{"compound": "CaLaY2Sb4", "space_group": "P2/m", "method": "r2SCAN+rVV10", "mean atomic volume [Å³/atom]": 32}